First-principles data

| Formula | Space group | System | Method | Remark | Result |
|---|---|---|---|---|---|
| α-cristobalite SiO2(101) with a surface NH2 density of 4.9 nm⁻² | - | etch step (*O)SiF3 + HF(g) + H2O(g) → *OH + H2O(g) + SiF4(g) (HF breaking the last Si-O back bond, with H2O as the proton's relay; once the site has reacted with 2 HF), 1.63 nm² surface cell | HSE06-D3(BJ)//r²SCAN+rVV10 with a ωB97M-V cluster correction | not checked against measurements; a proton is already shared or passed in the adsorbed state; the surface is metastable, as it has a lower form | co-adsorption energy of the two reactant molecules (negative if bound) -1.12 eV |
| N2H4 decomposition (N2H4* → 2 NH2*) on Rh(211) predosed with 1.7 EtCp per nm² | - | surface cell area 1.78 nm² | harmonic transition-state theory on RPBE//rev-vdW-DF2 | - | log10 of the forward rate coefficient in s⁻¹ at 200 °C 12.3; log10 of the forward rate coefficient in s⁻¹ at 300 °C 12.5; log10 of the forward rate coefficient in s⁻¹ at 400 °C 12.6; log10 of the reverse rate constant in s⁻¹ at 300 °C, per site at unit coverages -8.4 |
| monoclinic HfO2 | - | Tc at the Hf position, -2 charge state, S = 1/2, symmetry close to C1 | PBEsol on HSE06 geometries | - | N↑ − N↓ summed over all Hf atoms -0.01 electrons; N↑ − N↓ summed over all O atoms 0.15 electrons; N↑ − N↓ summed over all Tc atoms 0.86 electrons |
| W(110) (clean surface) | - | C atom (in C2H5; bonded to 2 H and C, and to 3 W of the surface; one of 2 alike) of the adsorbed product of the step ZnEt* → Zn* + Et* (earlier: ZnEt2 dissociates at its bond to Et), at a coverage of 0.88/nm² | PBEsol ΔSCF on r²SCAN+rVV10 geometries | its lab check passed, but had no case like this; the product may have lower forms | C 1s BE (vs. E_F, one-point calibration to experiment) 284.96 eV |
| clean GaP(001)-2×4 with mixed dimers | - | reaction Sb(CH3)3(g) → Sb(CH3)2* + CH3* (dissociative adsorption; Sb(CH3)2 goes to the P atom and CH3 to the Ga atom) at the two atoms of one dimer (bare Ga and bare P), 2.36 nm² supercell | rev-vdW-DF2//r²SCAN+rVV10 | not checked against measurements | adsorption energy prior to reaction (negative values indicate binding) -0.83 eV; reaction energy ΔE (separated reactants → product) -1.05 eV |
| dissociation of adsorbed CH3CH2OH into adsorbed CH2CH2OH and H on CH2CHCHCH2-precovered Ru(0001) (2.0 CH2CHCHCH2 per nm²) | - | surface cell area 1.02 nm² | harmonic transition-state theory on r²SCAN+rVV10//rev-vdW-DF2 | the same calculation in rev-vdW-DF2 missed its lab check on clean surfaces' barriers | log10 of the forward rate coefficient in s⁻¹ at 200 °C 5.4; log10 of the forward rate coefficient in s⁻¹ at 300 °C 6.5; log10 of the forward rate coefficient in s⁻¹ at 400 °C 7.4; log10 of the reverse rate constant in s⁻¹ at 300 °C, per site at unit coverages 4.4 |
| diamond cubic Si | #227 | N-Ge pair (N_{i}–Ge_{Si}), total magnetic moment 0 μB for q = +1 and 1 μB for q = 0 | HSE06 | such values missed their lab check | emission FWHM at 0 K for hole capture in charge state 0 0.13 eV |
| initial complex formed between Al(C2H5)(NH2)2 and NH3 in the gas phase before protolytic cleavage to Al(NH2)3 and C2H6 | - | in the singlet electronic state | ωB97X-D3(BJ) | - | r_Al–C (bond cleaved in the reaction) 1.97 Å; Al–C Mayer BO (bond cleaved in the reaction) 1.00; r_H–N (bond cleaved in the reaction) 1.01 Å; H–N Mayer BO (bond cleaved in the reaction) 0.96; d(Al–N) for the bond formed by the reaction 2.08 Å; Al–N Mayer BO (bond made in the reaction) 0.49 |
| amorphous InGaO_x (In/Ga = 2/1) | - | O atom (bonded to 3 In and 1 Ga at 1.96 to 2.41 Å), defect-free, melt-quenched sample 7 | r²SCAN with semicore states | such values missed their lab check; a learned potential made the glass | ¹⁷O C_Q 1.97 MHz |
| Pd2Si | #189 | Au hopping between interstitial positions | optB86b-vdW on r²SCAN geometries | not checked against measurements; the whole cell distorts, so it may depend on the cell's size | barrier to migration parallel to the (001) plane 3.43 eV; upper bound on the migration barrier for three-dimensional diffusion 3.43 eV; solution energy at the highest saddle point, relative to bulk Au 4.22 eV |
| otherwise unpassivated Ge(001)-(2×1) | - | reaction SiH2Cl* → SiHCl* + H* (decomposition of an adsorbed fragment; the group's H moves to a surface Ge atom that is three or more bonds from its site, and its Si atom bonds to a surface Ge atom that is two bonds from its site) at the two atoms of one dimer (Ge-SiH2Cl and Ge-Cl), 2.56 nm² surface cell | transition-state theory on HSE06-D3(BJ)//r²SCAN+rVV10 | r2SCAN+rVV10 missed its lab check on barriers; a higher saddle may lie on the way; a state with two lone dangling bonds may have a lower, spin-polarized form; other bonds change too; the reference surface relaxed to a lower form | log10 of the rate constant in s⁻¹ at 300 °C 0.6; log10 of the rate constant in s⁻¹ at 400 °C 2.4; log10 of the rate constant in s⁻¹ at 500 °C 3.7 |
| isolated Al adatom at the B-type step (triangular microfacet) on Re(0001) | - | - | RPBE | the same calculation in r2SCAN+rVV10 missed its lab check on barriers | E_d on the upper terrace (hop mechanism) 0.217 eV; step-edge diffusion barrier (hopping along the step's foot) 0.321 eV; energy barrier for an adatom at the upper step edge to hop down to the lower terrace 0.416 eV; excess energy of the hop-down transition state over the terrace-hop transition state 0.317 eV; E_a for step descent by exchange (initial state at the upper step edge) 0.896 eV; E_ES (exchange), descent saddle relative to terrace saddle 0.797 eV |
| ordered Hf0.5Zr0.5O2 | #7 | Ag at the Hf position, polar orthorhombic phase, Hf and Zr in alternate (001) planes, charge -2, spin 1/2, about C1 symmetry, nucleus: O with 2 Zr at 2.11 to 2.29 Å and 2 Hf at 2.15 to 2.24 Å, 4.5 Å from the atom with the most spin | DD-PBE0 on HSE06 geometries | - | isotropic ¹⁷O hyperfine constant A_iso -3.71 MHz; axial component of the ¹⁷O hyperfine tensor, (A∥ − A_iso)/2 -1.92 MHz; C_Q(¹⁷O) -1.52 MHz; net unpaired spin inside the atomic Voronoi polyhedron 0.011 electrons |
| hydroxylated α-Al2O3(0001) (15.3 bridging OH/nm²) | - | band of the Ru-C stretch of C bonded to O and Ru (one mode per cell) at the reacting site after the step Ru(dmbd)(CO)3 → Ru(dmbd)(CO)2* + CO (dmbd = 2,3-dimethylbutadiene), cell area 1.4 nm² | r²SCAN+rVV10 | such values missed their lab check in r2SCAN+rVV10; the product may have lower forms; less sure, as it couples to atoms that were held | harmonic vibrational frequency 499 cm⁻¹ |
| a-In–Ga–Zn–O with cation ratio In:Ga:Zn = 2:3:1 | - | O atom (bonded to 1 In and 2 Ga; 3.92 Å from the defect) at an O vacancy holding one H (charge -1; as H on metal; the missing O was bonded to 3 In; nearest metals In at 1.8 Å, In at 2.3 Å, In at 2.5 Å, Zn at 2.9 Å and Ga at 3.0 Å) | r2SCAN | not checked against measurements; a learned potential made the glass; metals trap two of the electrons, and in HSE06 such forms are almost never as stable as charge +1; without the cell's charged background, about 0.2 eV higher per unit of positive charge; with the core hole its sign may differ | initial-state O 1s core-level shift (CLS) from the mean O binding energy in the defect-free film 0.17 eV; initial-state ΔBE(O 1s) vs. the same atom without the defect -0.08 eV |
| AlN(10-10), with one NH2 on each top Al and one H on each top N | - | band of the symmetric N-H stretch of weakly hydrogen-bonded NH2 bonded to Al (2 modes per cell) at the reacting site before the step N-H* + N-Hf(NH2)3* → (N)2Hf(NH2)2* + NH3 (earlier: HfCl4 binds at N-H and loses Cl as HCl, then NH3 replaces the grafted group's Cl with NH2, releasing HCl (three times)), 0.9 nm² cell | rev-vdW-DF2 | - | mean bond length ⟨r⟩ of the stretching bonds 1.023 Å |
| monoclinic ZrO2 | #14 | Ga-F pair (Ga_{Zr}–F_{O}), charge +1, spin 1/2, on the O site with 3 Zr at a mean 2.09 Å, about C1 symmetry, nucleus: Zr with 7 O at 2.04 to 2.33 Å, 2.33 Å from the atom with the most spin | r²SCAN on HSE06 geometries | a lower, rearranged state exists | ⁹¹Zr nuclear quadrupole coupling constant (NQCC) -36.3 MHz; net unpaired spin inside the atomic Voronoi polyhedron -0.012 electrons |
| amorphous InZnO_x (In/Zn = 1/2) | - | In atom (neighbours O at 2.15, 2.18, 2.21, 2.24, 2.28 and 2.28 Å; nearest metal Zn at 3.00 Å), defect-free, melt-quenched sample 5 | HSE06 ΔSCF on r²SCAN geometries | not checked against measurements; a learned potential made the glass | XPS chemical shift ΔE_b of the In 3d level relative to its mean in the defect-free film 0.03 eV |
| Si3H8 coadsorbed with a pre-existing Cp adlayer (1.9 per nm²) on Co/Si-terminated CoSi(100) | - | surface cell area 1.56 nm² | r²SCAN+rVV10//rev-vdW-DF2 | the same calculation in rev-vdW-DF2 missed its lab check on clean surfaces; an adsorbate has partly split; an adsorbed state may be short-lived; it may split as it lands; the slab's lower magnetic state isn't used; the clean surface's cell may differ in width | adsorption energy relative to that on the clean surface (positive = destabilized) 0.39 eV |
| gas-phase proton-transfer reaction ScCl3 + PH3 → Sc(PH2)Cl2 + HCl | - | - | ωB97M-V//ωB97X-D3(BJ) | this method missed its lab check on transition metals' reaction enthalpies | enthalpy of reaction at 298 K 156.7 kJ/mol; reaction Gibbs energy Δ_rG at 100 °C and 1 bar 149.1 kJ/mol; reaction Gibbs energy Δ_rG at 200 °C and 1 bar 147.0 kJ/mol; reaction Gibbs energy Δ_rG at 300 °C and 1 bar 144.7 kJ/mol; reaction Gibbs energy Δ_rG at 400 °C and 1 bar 142.3 kJ/mol |
| ZnO | #186 | N replacing O at an edge-type threading dislocation with an a-type Burgers vector, Burgers vector 1/3⟨11-20⟩, line along [0001], glide plane (1-100), core structure: 8 ring, one defect per 10.4 Å of line | r2SCAN | this method missed its lab check in Si | dislocation binding energy with the Fermi level at the middle of the band gap, positive if attractive, defect charge 0 in the bulk and -1 at the dislocation core 0.70 eV; defect–dislocation binding energy for q = +1, positive for attraction 0.64 eV; defect–dislocation binding energy for q = 0, positive for attraction 0.41 eV; defect–dislocation binding energy for q = -1, positive for attraction 0.71 eV |
| α-Ga2O3 | - | Si interstitial, defect charge +4, conc. 1E20 cm-3, w/o free-carrier scattering, directional avg. | PBEsol (partly with r²SCAN force constants) + T-matrix and Boltzmann transport | the same calculation in r2SCAN missed its lab check on dopants that give free carriers; the defect's scattering is probably a little low | lattice thermal conductivity (LTC) at T = 200 K 16.0 W m-1 K-1; lattice thermal conductivity (LTC) at T = 400 K 8.54 W m-1 K-1; lattice thermal conductivity (LTC) at T = 600 K 6.03 W m-1 K-1 |